Relaxed structures from a DFT study of interstitial H near the interface of amorphous Al2O3 on monolayer WSe2

They can include metastable forms and reference structures, such as a clean host or a free molecule. Learned potentials proposed many of the starting structures, and made any amorphous part.

A periodic cell (Al64H9O100Se32W16, charge -1), relaxed in r2SCAN+rVV10:
221
Lattice="13.1978 0 0 0 11.4296 0 0 0 19.3007" pbc="T T T"
Se 5.761 9.475 1.548
Se 0.817 0.892 1.622
Se 4.097 0.898 1.578
Se 7.445 0.896 1.597
Se 10.708 0.909 1.628
Se 2.452 3.749 1.586
Se 5.765 3.763 1.596
Se 9.054 3.77 1.63
Se 0.797 6.612 1.605
Se 4.116 6.589 1.559
Se 7.421 6.597 1.58
Se 10.709 6.633 1.636
Se 2.449 9.476 1.566
Se 9.071 9.479 1.587
Se 12.351 9.486 1.602
Se 12.34 3.792 1.662
W 2.473 5.653 3.246
W 4.109 8.504 3.209
W 7.403 8.513 3.226
W 5.762 11.382 3.228
W 0.819 2.81 3.284
W 4.108 2.803 3.251
W 7.405 2.8 3.269
W 10.696 2.813 3.3
W 5.763 5.664 3.258
W 9.056 5.672 3.287
W 12.351 5.681 3.304
W 0.813 8.528 3.253
W 10.709 8.531 3.281
W 2.471 11.369 3.261
W 9.057 11.368 3.282
W 12.363 11.379 3.285
Se 0.828 0.899 4.93
Se 4.124 0.895 4.918
Se 7.392 0.889 4.932
Se 10.694 0.895 4.949
Se 2.474 3.76 4.937
Se 5.75 3.758 4.93
Se 0.836 6.619 4.914
Se 4.114 6.617 4.903
Se 7.396 6.634 4.926
Se 2.49 9.448 4.899
Se 9.025 9.449 4.913
Se 5.738 9.466 4.872
Se 12.369 9.475 4.941
Se 9.037 3.76 4.958
Se 12.363 3.762 4.964
Se 10.7 6.636 4.963
H 1.371 7.501 7.03
H 1.685 11.127 7.1
H 9.507 6.252 7.454
O 12.322 0.581 7.676
H 7.433 8.476 7.781
O 6.953 9.323 7.805
O 9.684 10.28 7.772
O 1.45 10.515 7.808
O 1.367 2.239 7.895
O 9.416 5.429 7.94
O 1.292 7.605 7.993
Al 10.601 0.414 8.06
O 6.827 6.112 8.126
O 4.188 7.486 8.108
O 9.067 1.139 8.233
O 6.579 0.428 8.283
O 11.607 3.218 8.335
O 7.031 3.376 8.32
O 11.999 5.989 8.339
O 4.248 1.916 8.381
Al 12.938 2.169 8.441
O 12.096 8.959 8.357
Al 8.003 10.875 8.373
O 4.351 4.717 8.515
Al 5.294 8.912 8.488
O 4.193 10.279 8.591
Al 12.974 10.553 8.586
Al 5.334 3.28 8.697
Al 12.832 7.377 8.731
Al 10.875 4.728 8.836
Al 7.898 4.951 8.815
Al 5.325 6.284 8.891
Al 5.021 0.395 8.967
Al 2.697 7.299 9.038
Al 2.573 1.998 9.058
Al 8.215 2.327 9.126
Al 10.532 9.445 9.069
Al 2.419 10.253 9.354
O 9.271 3.695 9.542
O 11.324 11.028 9.645
O 5.9 7.994 9.825
O 2.268 5.816 9.854
O 9.703 8.191 9.87
O 2.663 0.459 9.989
O 0.695 10.064 10.021
O 8.321 10.474 10.111
O 13.113 1.711 10.205
Al 3.568 4.58 10.192
O 2.848 8.643 10.203
O 2.425 3.16 10.414
O 5.214 3.368 10.518
O 0.086 7.4 10.473
O 10.592 5.49 10.648
O 4.866 5.9 10.641
O 5.058 0.59 10.709
O 7.666 1.716 10.652
O 7.539 5.006 10.653
Al 11.904 0.71 11.14
Al 0.973 5.945 11.121
Al 8.472 8.946 11.123
O 0.013 4.428 11.245
Al 9.173 4.425 11.251
Al 10.638 7.234 11.277
Al 13.138 9.185 11.372
Al 8.495 0.268 11.47
Al 0.859 2.756 11.493
Al 5.71 7.646 11.507
Al 3.47 0.573 11.637
O 10.186 0.907 11.649
Al 6.07 1.774 11.577
Al 5.958 4.722 11.597
O 11.407 8.839 11.675
O 9.029 7.435 11.977
Al 2.945 8.622 11.997
O 6.847 8.925 12.018
O 10.394 3.448 12.147
Al 11.68 4.697 12.161
O 12.585 10.808 12.232
O 3.551 10.322 12.374
O 1.816 0.987 12.51
O 1.991 6.18 12.483
O 1.263 8.835 12.541
O 9.031 10.072 12.487
O 7.003 0.405 12.583
O 12.513 1.827 12.619
O 6.558 3.27 12.626
O 6.403 6.342 12.634
O 11.629 6.456 12.642
O 4.34 7.765 12.637
O 4.268 1.849 12.759
O 1.748 3.434 13.04
O 4.483 4.739 13.012
O 8.702 5.073 13.106
Al 10.793 9.988 13.059
Al 10.525 1.901 13.221
Al 8.06 6.719 13.171
Al 0.268 0.488 13.465
Al 7.32 9.672 13.602
Al 2.622 5.067 13.708
O 8.684 2.167 13.782
O 12.182 4.274 13.814
Al 4.976 6.437 13.815
Al 2.707 1.943 13.854
Al 7.89 3.731 13.876
O 10.789 0.065 14.041
Al 5.192 3.16 13.969
Al 3.918 10.363 14.102
Al 7.392 1.019 14.201
Al 11.791 7.051 14.275
O 7.857 8.03 14.339
Al 1.155 8.956 14.281
Al 0.449 3.541 14.355
O 10.959 8.673 14.353
O 5.555 9.964 14.578
O 0.461 10.531 14.69
O 3.27 0.435 14.816
O 0.893 1.847 14.833
O 6.531 4.384 14.819
O 3.542 6.156 14.837
O 2.859 9.079 14.821
O 7.897 10.881 14.798
O 6.081 1.873 14.939
O 3.588 3.209 14.91
O 0.195 7.626 14.934
O 10.962 2.309 14.965
O 1.364 4.905 15.013
Al 11.188 4.053 15.315
O 11.092 5.947 15.474
O 5.796 6.986 15.451
Al 10.619 0.637 15.728
O 9.416 4.183 15.918
Al 7.525 7.642 16.078
Al 10.545 8.931 16.098
O 12.777 3.602 16.237
Al 4.376 6.41 16.35
Al 5.764 10.192 16.354
O 12.219 0.506 16.534
O 8.994 1.194 16.453
Al 6.622 4.67 16.537
O 9.386 7.702 16.508
O 9.91 10.456 16.519
Al 0.177 10.564 16.521
Al 8.226 10.931 16.544
Al 3.182 0.51 16.589
Al 0.249 1.838 16.634
Al 3.021 8.944 16.64
Al 3.591 3.467 16.676
Al 0.861 4.821 16.692
Al 9.627 5.934 16.659
Al 0.168 7.799 16.756
O 7.146 9.218 16.805
O 7.74 5.984 16.855
O 12.135 9.061 16.87
O 4.054 10.379 16.917
O 1.478 0.48 17.045
Al 8.982 2.827 17.011
O 4.84 4.766 16.973
O 1.331 9.16 16.982
O 6.599 0.154 17.069
O 4.21 1.858 17.148
O 7.216 3.155 17.269
O 2.011 3.668 17.343
Al 6.023 1.769 17.44
O 3.683 7.569 17.363
O 0.335 6.264 17.466
O 10.279 2.881 18.202
O 10.46 5.505 18.156
H 11.371 5.823 18.196
H 11.795 2.378 18.34
O 12.797 2.153 18.389
H 10.445 3.844 18.376
H 0.021 2.868 18.885
H 5.919 1.811 19.037

A periodic cell (Al64H9O100Se32W16, charge +1), relaxed in HSE06+D3(BJ):
221
Lattice="13.1978 0 0 0 11.4296 0 0 0 19.3007" pbc="T T T"
Se 3.945 0.767 1.62
Se 7.255 0.77 1.64
Se 2.287 3.614 1.633
Se 5.601 3.613 1.634
Se 3.947 6.456 1.6
Se 7.263 6.463 1.624
Se 2.286 9.334 1.607
Se 5.6 9.336 1.603
Se 8.91 9.338 1.63
Se 12.188 9.348 1.642
Se 0.65 0.758 1.662
Se 10.551 0.78 1.666
Se 8.898 3.633 1.674
Se 12.175 3.659 1.714
Se 0.628 6.473 1.652
Se 10.549 6.495 1.685
W 3.946 8.368 3.242
W 0.656 2.676 3.313
W 3.942 2.667 3.284
W 7.245 2.672 3.304
W 10.535 2.677 3.334
W 2.308 5.519 3.276
W 5.598 5.526 3.273
W 8.893 5.534 3.317
W 12.19 5.547 3.343
W 0.65 8.393 3.282
W 7.244 8.378 3.262
W 10.547 8.399 3.31
W 2.313 11.232 3.276
W 5.593 11.239 3.272
W 8.892 11.235 3.295
W 12.201 11.24 3.31
Se 0.673 0.76 4.932
Se 3.954 0.76 4.934
Se 7.233 0.755 4.939
Se 5.586 3.626 4.941
Se 0.678 6.488 4.936
Se 3.953 6.478 4.915
Se 7.227 6.492 4.938
Se 2.326 9.319 4.91
Se 5.577 9.322 4.901
Se 8.867 9.324 4.93
Se 10.536 0.753 4.958
Se 2.311 3.629 4.953
Se 8.877 3.627 4.978
Se 12.202 3.625 4.983
Se 10.534 6.507 4.976
Se 12.209 9.34 4.956
H 1.27 7.363 7.012
H 1.596 11.177 7.052
H 9.55 6.276 7.448
O 12.339 0.626 7.701
H 7.448 8.524 7.806
O 9.71 10.273 7.795
O 1.423 10.574 7.781
O 1.388 2.281 7.916
O 1.265 7.618 7.948
O 6.967 9.363 7.856
Al 10.626 0.406 8.024
O 9.447 5.481 7.969
O 4.204 7.494 8.099
O 9.116 1.163 8.185
O 6.824 6.146 8.209
O 6.631 0.471 8.345
O 7.126 3.418 8.283
O 4.294 1.953 8.363
O 11.667 3.291 8.371
O 12.014 6.048 8.407
Al 8.044 10.91 8.401
Al 12.963 2.215 8.469
Al 5.291 8.936 8.462
O 12.119 8.988 8.454
O 4.228 10.335 8.547
O 4.404 4.707 8.553
Al 12.971 10.596 8.616
Al 5.427 3.285 8.668
Al 7.936 4.995 8.826
Al 12.866 7.409 8.805
Al 10.908 4.777 8.862
Al 5.053 0.435 8.97
Al 2.621 2.048 9.039
Al 5.317 6.311 8.955
Al 2.683 7.369 8.969
Al 8.323 2.381 9.083
Al 10.542 9.481 9.128
Al 2.433 10.363 9.261
O 9.347 3.75 9.569
O 11.343 11.074 9.664
O 2.294 5.88 9.807
O 5.844 8.007 9.836
O 2.727 0.519 9.977
O 9.758 8.222 9.973
O 0.725 10.164 10.042
Al 3.528 4.602 10.148
O 2.825 8.77 10.068
O 8.451 10.502 10.132
O 13.152 1.773 10.24
O 2.485 3.172 10.439
O 5.443 3.268 10.469
O 0.223 7.434 10.533
O 7.837 1.729 10.61
O 5.114 0.634 10.721
O 7.597 5.028 10.664
O 10.639 5.548 10.716
O 4.781 5.809 10.713
Al 11.963 0.747 11.143
Al 1.132 5.976 11.177
Al 8.613 9.022 11.204
O 0.129 4.504 11.348
Al 9.236 4.48 11.275
Al 6.251 1.791 11.449
Al 10.643 7.267 11.377
Al 13.175 9.22 11.358
Al 8.632 0.309 11.461
Al 6.044 4.648 11.532
Al 5.831 7.904 11.527
Al 3.526 0.708 11.627
Al 0.893 2.767 11.558
O 10.279 0.985 11.688
O 11.471 8.858 11.731
Al 2.943 8.96 11.813
O 6.966 9.076 12.041
O 9.033 7.498 12.102
O 10.45 3.543 12.229
Al 11.758 4.767 12.212
O 12.623 10.845 12.249
O 4.27 7.988 12.308
O 2.409 5.968 12.434
O 3.591 10.493 12.385
O 7.113 0.458 12.533
O 1.832 1.027 12.523
O 6.265 6.44 12.533
O 1.329 8.852 12.51
O 9.151 10.15 12.539
O 12.572 1.884 12.649
O 6.655 3.21 12.635
O 11.686 6.509 12.698
O 4.5 4.475 12.777
Al 4.286 6.279 12.752
O 4.272 1.837 12.858
O 1.783 3.416 13.122
O 8.641 5.146 13.096
Al 10.902 10.052 13.096
Al 10.635 1.972 13.241
Al 7.917 6.754 13.178
Al 0.282 0.527 13.488
Al 7.361 9.697 13.671
O 8.776 2.226 13.803
Al 2.716 1.907 13.911
Al 5.229 3.148 13.857
Al 7.961 3.772 13.879
O 12.281 4.339 13.864
Al 2.78 4.808 13.858
O 10.916 0.136 14.072
Al 7.539 1.041 14.113
Al 3.978 10.422 14.105
Al 11.826 7.122 14.315
Al 1.203 9.005 14.253
O 7.729 8.017 14.432
O 11.004 8.738 14.399
Al 0.509 3.579 14.454
O 3.924 6.138 14.502
O 5.612 9.928 14.519
O 0.519 10.573 14.69
O 6.557 4.305 14.825
O 2.901 9.134 14.782
O 7.922 10.94 14.819
O 3.372 0.457 14.899
O 0.982 1.87 14.885
O 3.659 3.284 14.908
O 0.254 7.681 14.934
O 6.173 1.782 14.965
O 11.042 2.374 14.996
O 1.514 4.945 15.088
Al 11.26 4.11 15.342
O 11.114 5.992 15.474
Al 10.714 0.711 15.748
O 9.452 4.216 15.912
Al 4.407 6.505 16.131
Al 10.62 9.007 16.141
O 12.885 3.651 16.249
Al 7.661 7.765 16.244
Al 5.699 9.472 16.248
O 5.725 7.691 16.262
O 9.013 1.26 16.402
Al 6.665 4.714 16.516
Al 0.237 10.614 16.529
O 9.995 10.55 16.522
Al 8.302 10.986 16.548
O 12.323 0.577 16.561
Al 9.681 5.971 16.634
O 9.463 7.77 16.573
Al 2.97 8.885 16.588
Al 3.313 0.45 16.662
Al 0.385 1.882 16.693
Al 6.132 1.856 16.718
Al 3.667 3.529 16.703
O 7.779 6.033 16.745
Al 0.956 4.88 16.763
Al 0.239 7.839 16.777
O 4.893 4.876 16.862
O 12.2 9.106 16.887
O 7.35 9.45 16.873
O 4.161 10.22 16.91
Al 9.035 2.873 17.016
O 3.166 7.267 17.013
O 1.351 9.25 17.008
O 1.608 0.518 17.089
O 4.381 1.893 17.129
O 7.209 3.178 17.259
O 6.774 0.37 17.416
O 2.09 3.665 17.369
O 0.29 6.29 17.473
O 10.465 5.518 18.137
O 10.299 2.905 18.217
H 11.363 5.857 18.212
H 6.635 0.168 18.349
O 12.885 2.21 18.418
H 11.897 2.408 18.376
H 10.462 3.863 18.395
H 0.093 2.875 18.983

A periodic cell (Al64H9O100Se32W16, net moment 1 μB), relaxed in HSE06+D3(BJ):
221
Lattice="13.1978 0 0 0 11.4296 0 0 0 19.3007" pbc="T T T"
H 6.133 1.563 0.448
Se 7.163 0.958 1.458
Se 0.636 0.887 1.646
Se 3.908 0.904 1.584
Se 2.269 3.75 1.603
Se 5.575 3.771 1.593
Se 8.9 3.775 1.628
Se 0.619 6.611 1.624
Se 3.931 6.594 1.57
Se 7.252 6.606 1.587
Se 2.27 9.472 1.581
Se 5.588 9.462 1.553
Se 8.906 9.493 1.617
Se 12.177 9.486 1.631
Se 10.529 0.897 1.661
Se 12.17 3.781 1.679
Se 10.541 6.636 1.652
W 3.93 2.806 3.248
W 7.228 2.804 3.231
W 2.296 5.654 3.249
W 5.586 5.668 3.242
W 3.937 8.508 3.207
W 7.231 8.522 3.224
W 5.586 11.384 3.199
W 0.648 2.805 3.291
W 10.519 2.808 3.301
W 8.882 5.67 3.279
W 12.181 5.676 3.308
W 0.641 8.524 3.261
W 10.536 8.526 3.293
W 8.92 11.347 3.337
W 2.298 11.366 3.258
W 12.196 11.378 3.302
Se 0.671 0.895 4.925
Se 3.963 0.893 4.891
Se 7.217 0.897 4.88
Se 2.305 3.762 4.927
Se 5.587 3.756 4.895
Se 8.852 3.756 4.927
Se 0.664 6.618 4.911
Se 3.944 6.619 4.884
Se 7.217 6.632 4.9
Se 10.524 6.626 4.947
Se 2.321 9.449 4.886
Se 8.856 9.429 4.93
Se 5.57 9.476 4.851
Se 12.201 9.469 4.938
Se 10.547 0.899 4.968
Se 12.187 3.758 4.95
H 1.401 7.484 7.037
H 1.718 11.153 7.123
H 9.551 6.229 7.432
O 12.353 0.6 7.694
H 7.444 8.51 7.74
O 6.965 9.349 7.801
O 9.718 10.277 7.773
O 1.487 10.541 7.827
O 1.408 2.236 7.922
O 9.46 5.425 7.942
O 1.332 7.602 7.995
Al 10.637 0.406 8.05
O 6.872 6.113 8.147
O 4.226 7.494 8.111
O 9.111 1.137 8.229
O 6.626 0.446 8.32
O 7.076 3.382 8.321
O 12.026 6.025 8.345
O 4.293 1.928 8.396
O 11.676 3.253 8.358
O 12.147 8.979 8.36
Al 8.042 10.884 8.379
Al 12.98 2.181 8.462
O 4.398 4.722 8.526
Al 5.318 8.926 8.492
O 4.232 10.298 8.607
Al 13.012 10.572 8.6
Al 5.382 3.288 8.7
Al 12.874 7.398 8.737
Al 10.928 4.75 8.834
Al 7.946 4.951 8.818
Al 5.368 6.295 8.892
Al 5.061 0.408 8.983
Al 2.738 7.32 9.043
Al 2.62 2.01 9.074
Al 8.264 2.333 9.11
Al 10.58 9.454 9.063
Al 2.457 10.279 9.364
O 9.317 3.7 9.542
O 11.363 11.034 9.649
O 5.924 8.004 9.823
O 2.319 5.84 9.867
O 9.781 8.207 9.894
O 2.715 0.477 10.012
O 0.735 10.084 10.032
O 8.378 10.467 10.109
O 13.159 1.728 10.23
Al 3.61 4.601 10.186
O 2.889 8.668 10.203
O 2.479 3.18 10.424
O 5.287 3.365 10.522
O 0.127 7.412 10.479
O 7.741 1.723 10.643
O 4.92 5.896 10.643
O 5.102 0.613 10.726
O 7.599 5.006 10.662
O 10.645 5.495 10.658
Al 11.957 0.713 11.148
Al 1.016 5.96 11.124
Al 8.543 8.948 11.125
Al 9.234 4.429 11.24
O 0.065 4.441 11.263
Al 10.699 7.242 11.29
Al 8.564 0.268 11.444
Al 13.187 9.197 11.379
Al 6.15 1.791 11.535
Al 0.91 2.779 11.496
Al 5.754 7.645 11.496
Al 6.021 4.727 11.575
Al 3.523 0.596 11.655
O 10.242 0.914 11.655
O 11.469 8.84 11.715
O 9.085 7.438 11.979
Al 2.999 8.662 11.993
O 6.91 8.906 12.014
O 10.438 3.462 12.16
Al 11.728 4.704 12.171
O 12.635 10.82 12.239
O 3.608 10.347 12.392
O 7.066 0.411 12.545
O 1.871 0.994 12.531
O 2.022 6.185 12.487
O 1.32 8.852 12.541
O 9.082 10.075 12.487
O 12.554 1.829 12.639
O 6.599 3.263 12.629
O 6.438 6.34 12.628
O 4.383 7.777 12.619
O 11.671 6.454 12.656
O 4.307 1.87 12.788
O 4.521 4.747 13.009
O 1.798 3.439 13.053
O 8.733 5.088 13.112
Al 10.842 9.991 13.067
Al 10.597 1.909 13.216
Al 8.095 6.727 13.15
Al 0.322 0.494 13.462
Al 7.38 9.64 13.591
Al 2.643 5.088 13.703
O 8.734 2.187 13.771
O 12.227 4.268 13.823
Al 5.002 6.445 13.786
Al 2.742 1.949 13.873
Al 5.198 3.192 13.894
Al 7.941 3.744 13.861
O 10.817 0.069 14.041
Al 7.513 0.986 14.126
Al 3.957 10.376 14.118
Al 11.818 7.061 14.28
O 7.899 8.02 14.336
Al 1.192 8.966 14.276
Al 0.494 3.539 14.361
O 10.989 8.68 14.368
O 5.587 9.958 14.6
O 0.507 10.542 14.689
O 3.337 0.453 14.845
O 0.948 1.851 14.839
O 6.561 4.29 14.835
O 3.579 6.175 14.818
O 2.892 9.098 14.822
O 7.934 10.861 14.778
O 6.147 1.795 14.907
O 3.67 3.192 14.932
O 0.224 7.641 14.926
O 10.993 2.309 14.974
O 1.421 4.892 15.022
Al 11.227 4.052 15.314
O 5.861 6.935 15.427
O 11.121 5.939 15.468
Al 10.652 0.639 15.719
O 9.439 4.173 15.918
Al 7.58 7.632 16.072
Al 10.583 8.937 16.108
O 12.826 3.6 16.233
Al 4.419 6.426 16.322
O 8.979 1.191 16.401
Al 5.785 10.151 16.372
O 12.259 0.507 16.523
Al 6.644 4.696 16.53
O 9.427 7.698 16.509
O 9.941 10.466 16.524
Al 0.214 10.567 16.512
Al 8.253 10.905 16.524
Al 3.227 0.524 16.613
Al 0.283 1.84 16.633
Al 3.051 8.963 16.635
Al 6.099 1.764 16.676
Al 3.644 3.486 16.689
Al 0.913 4.812 16.696
Al 9.673 5.926 16.658
Al 0.207 7.804 16.746
O 7.192 9.214 16.801
O 7.786 5.974 16.853
O 12.174 9.066 16.87
O 4.086 10.392 16.935
Al 8.99 2.815 16.995
O 4.874 4.792 16.969
O 1.364 9.168 16.976
O 6.613 0.151 17.065
O 1.524 0.503 17.055
O 4.348 1.872 17.132
O 7.174 3.1 17.229
O 2.069 3.659 17.346
O 3.772 7.61 17.328
O 0.404 6.27 17.444
O 10.489 5.476 18.149
O 10.235 2.857 18.219
H 11.391 5.799 18.22
H 11.806 2.359 18.344
O 12.797 2.161 18.381
H 10.415 3.813 18.388
H 0.003 2.849 18.921

A periodic cell (Al64H9O100Se32W16, net moment 1 μB), relaxed in HSE06+D3(BJ):
221
Lattice="13.1978 0 0 0 11.4296 0 0 0 19.3007" pbc="T T T"
H 3.96 11.008 0.447
Se 3.963 0.766 1.457
Se 0.663 0.863 1.633
Se 7.284 0.883 1.6
Se 10.567 0.877 1.642
Se 2.326 3.707 1.643
Se 5.599 3.705 1.646
Se 3.966 6.543 1.598
Se 0.649 6.564 1.639
Se 7.276 6.552 1.612
Se 2.295 9.409 1.585
Se 5.627 9.411 1.574
Se 8.926 9.433 1.604
Se 12.204 9.441 1.619
Se 8.908 3.731 1.66
Se 12.204 3.752 1.691
Se 10.564 6.588 1.667
W 3.966 8.465 3.221
W 7.265 8.472 3.243
W 2.337 11.328 3.225
W 5.61 11.335 3.211
W 0.681 2.768 3.3
W 7.258 2.762 3.29
W 10.554 2.774 3.31
W 2.319 5.621 3.279
W 5.621 5.626 3.278
W 8.909 5.632 3.305
W 12.208 5.642 3.325
W 0.66 8.486 3.266
W 10.563 8.496 3.288
W 8.905 11.334 3.266
W 12.22 11.337 3.283
W 3.958 2.816 3.351
Se 0.699 0.845 4.906
Se 3.975 0.849 4.89
Se 7.241 0.841 4.908
Se 10.551 0.848 4.932
Se 0.683 6.594 4.929
Se 3.97 6.589 4.911
Se 7.253 6.601 4.931
Se 2.343 9.429 4.88
Se 5.596 9.437 4.867
Se 8.885 9.427 4.905
Se 12.222 9.442 4.934
Se 2.302 3.745 4.981
Se 5.629 3.742 4.967
Se 8.898 3.717 4.958
Se 12.218 3.717 4.962
Se 10.552 6.605 4.959
H 1.384 7.467 7.038
H 1.71 11.134 7.105
H 9.537 6.244 7.44
O 12.339 0.608 7.688
H 7.435 8.517 7.75
O 6.956 9.357 7.805
O 9.705 10.286 7.772
O 1.475 10.544 7.824
O 1.393 2.246 7.919
O 9.446 5.438 7.946
O 1.317 7.607 7.993
Al 10.624 0.413 8.052
O 6.858 6.122 8.149
O 4.212 7.502 8.111
O 9.099 1.147 8.225
O 6.613 0.456 8.319
O 7.064 3.392 8.321
O 12.013 6.033 8.345
O 4.28 1.938 8.392
O 11.661 3.261 8.357
O 12.133 8.987 8.358
Al 8.028 10.893 8.377
Al 12.965 2.19 8.459
O 4.384 4.73 8.524
Al 5.305 8.934 8.49
O 4.22 10.306 8.605
Al 12.999 10.58 8.595
Al 5.37 3.297 8.697
Al 12.86 7.406 8.736
Al 10.914 4.759 8.835
Al 7.933 4.96 8.82
Al 5.353 6.304 8.893
Al 5.047 0.417 8.98
Al 2.723 7.327 9.041
Al 2.606 2.019 9.069
Al 8.252 2.342 9.109
Al 10.566 9.462 9.062
Al 2.444 10.287 9.361
O 9.304 3.709 9.541
O 11.351 11.043 9.646
O 5.909 8.012 9.823
O 2.306 5.847 9.866
O 9.767 8.215 9.892
O 2.702 0.485 10.007
O 0.721 10.094 10.029
O 8.367 10.477 10.107
O 13.145 1.737 10.226
Al 3.596 4.608 10.184
O 2.874 8.676 10.2
O 2.466 3.187 10.421
O 5.274 3.373 10.52
O 0.113 7.422 10.478
O 7.728 1.732 10.642
O 4.905 5.904 10.642
O 5.088 0.623 10.723
O 7.586 5.015 10.662
O 10.632 5.504 10.658
Al 11.944 0.722 11.145
Al 1.002 5.97 11.123
Al 8.53 8.957 11.123
Al 9.221 4.438 11.24
O 0.052 4.449 11.261
Al 10.686 7.25 11.289
Al 8.55 0.278 11.442
Al 13.174 9.207 11.375
Al 6.136 1.801 11.532
Al 0.898 2.787 11.493
Al 5.741 7.655 11.495
Al 6.007 4.736 11.574
Al 3.509 0.606 11.65
O 10.229 0.923 11.653
O 11.454 8.85 11.711
O 9.072 7.448 11.978
Al 2.984 8.669 11.989
O 6.897 8.916 12.012
O 10.425 3.471 12.16
Al 11.715 4.713 12.17
O 12.622 10.829 12.237
O 3.593 10.355 12.386
O 7.052 0.42 12.544
O 1.856 1.006 12.525
O 2.008 6.197 12.487
O 1.305 8.861 12.537
O 9.068 10.084 12.486
O 12.541 1.839 12.637
O 6.586 3.272 12.628
O 6.425 6.349 12.627
O 4.37 7.787 12.617
O 11.659 6.464 12.654
O 4.294 1.88 12.784
O 4.507 4.756 13.009
O 1.786 3.45 13.051
O 8.721 5.097 13.112
Al 8.082 6.736 13.148
Al 10.829 10 13.065
Al 10.584 1.917 13.214
Al 0.309 0.504 13.459
Al 7.368 9.65 13.589
Al 2.63 5.099 13.702
O 8.72 2.195 13.769
O 12.214 4.277 13.822
Al 4.989 6.455 13.785
Al 2.729 1.96 13.868
Al 5.185 3.202 13.894
Al 7.928 3.752 13.861
O 10.804 0.078 14.039
Al 7.499 0.996 14.125
Al 3.944 10.383 14.111
Al 11.805 7.069 14.279
O 7.886 8.029 14.334
Al 1.179 8.974 14.272
Al 0.481 3.548 14.36
O 10.976 8.689 14.366
O 5.574 9.966 14.593
O 0.495 10.551 14.686
O 3.324 0.461 14.836
O 0.935 1.86 14.836
O 6.547 4.299 14.835
O 3.565 6.186 14.817
O 2.879 9.106 14.817
O 7.92 10.87 14.777
O 6.133 1.804 14.906
O 3.658 3.198 14.932
O 0.211 7.65 14.924
O 10.98 2.318 14.971
O 1.409 4.901 15.022
Al 11.214 4.06 15.313
O 5.847 6.945 15.425
O 11.107 5.947 15.466
Al 10.639 0.648 15.718
O 9.427 4.18 15.919
Al 7.567 7.64 16.069
Al 10.57 8.946 16.106
O 12.813 3.608 16.232
Al 4.406 6.434 16.322
O 8.967 1.201 16.401
Al 5.774 10.16 16.365
O 12.248 0.516 16.519
Al 6.631 4.703 16.53
O 9.414 7.707 16.507
O 9.928 10.475 16.523
Al 0.202 10.576 16.508
Al 8.24 10.915 16.524
Al 3.214 0.533 16.601
Al 0.271 1.849 16.63
Al 3.038 8.97 16.629
Al 6.088 1.772 16.676
Al 3.631 3.493 16.689
Al 0.9 4.82 16.696
Al 9.66 5.934 16.656
Al 0.194 7.812 16.743
O 7.179 9.223 16.798
O 7.773 5.983 16.85
O 12.162 9.075 16.867
O 4.073 10.4 16.925
Al 8.977 2.824 17
O 4.86 4.8 16.968
O 1.352 9.177 16.972
O 6.599 0.158 17.061
O 1.513 0.511 17.051
O 4.335 1.877 17.133
O 7.16 3.108 17.229
O 2.054 3.664 17.345
O 3.76 7.619 17.326
O 0.391 6.279 17.442
O 10.475 5.486 18.147
O 10.226 2.866 18.219
H 11.376 5.811 18.22
H 11.796 2.365 18.341
O 12.786 2.164 18.38
H 10.405 3.822 18.389
H 13.19 2.85 18.922
